Calculated properties

DFT (r2SCAN) run on amorphous Ga-Zn-O with Ga:Zn = 2:1, Ga atom (bonded to 4 O; 2.81 Å from the defect) at an O vacancy (charge 0; the missing O was bonded to 3 Ga; nearest metals Ga at 1.4 Å, Ga at 1.5 Å, Ga at 2.8 Å, Ga at 3.4 Å and Ga at 3.6 Å) (remark: not checked against measurements; a learned potential made the glass; includes a lasting rearrangement of the glass; with the core hole its sign may differ) finished: Ga 1s binding energy shift in the initial-state approximation, relative to the Ga mean in the pristine film = -0.08 eV, Ga 1s binding energy shift without final-state effects, relative to the same atom in the absence of the defect = -0.14 eV
harmonic transition-state theory on RPBE//rev-vdW-DF2 run on dissociation of Al(N(CH3)2)2(Me-amd)* into Al(N(CH3)2)2* and Me-amd* on Al/Ru-terminated RuAl(110), Me-amd: N,N'-dimethylacetamidinate (remark: the reactant is unbound in this method, so this means little) finished: 200 °C forward rate constant, log10(k/s⁻¹) = 12.9, 300 °C forward rate constant, log10(k/s⁻¹) = 13.0, 400 °C forward rate constant, log10(k/s⁻¹) = 13.1
harmonic transition-state theory on rev-vdW-DF2 run on the reaction Co(EtCp)2* → Co(cyclo[C(CHCH3)CHCHCHCH])(EtCp)* + H* on Si-terminated CoSi2(111) precovered with 8.1 H per nm², 1.49 nm² cell (remark: this method missed its lab check on clean surfaces' barriers; the layer has a lower arrangement that the search missed; may be too fast, as any rise to the separated fragments isn't counted) finished: 200 °C forward rate constant, log10(k/s⁻¹) = 1.0, 300 °C forward rate constant, log10(k/s⁻¹) = 3.1, 400 °C forward rate constant, log10(k/s⁻¹) = 4.5
a mean-field microkinetic model on optB88-vdW//rev-vdW-DF2 (worse than guessing on published processes) run on thermal ALD of Pt on Pt(111) using Pt(CH3)2(COD) followed by O2, doses: 10 Pa for 2 s then 100 Pa for 10 s, with 5 s purges, cod: 1,5-cyclooctadiene (remark: this model missed its lab check; the precursor already loosens a ligand as it lands; the model has no sink for the precursor's carbon, so any that stays limits growth) finished: minimum ALD-window substrate temperature (50–400 °C scanned) = 250 °C